crystal  space group  case  method  remark  result
AuInO3  C2/c  -3% biaxial strain in the (010) plane, other dimensions held  GGA-PBE  doubtful  mean distance to the nearest neighbour 2.044 Å
wurtzite indium mononitride  P6₃mc  -2.25% biaxial strain in the (10-10) plane, other dimensions held  GGA-PBE  -  mean distance to the nearest neighbour 2.146 Å; shortest distance from N to its first shell of neighbours 2.146 Å; longest distance from N to its first shell of neighbours 2.154 Å
silver titanium tungsten oxide (Ag₂TiWO₆)  R3  -  r²SCAN  -  theoretical smallest direct gap 2.002 eV
ordered Sn₀.₂₅Si₀.₇₅O₂  R3m  at 2.5 GPa  LDA  -  volume 18.9 Å³/atom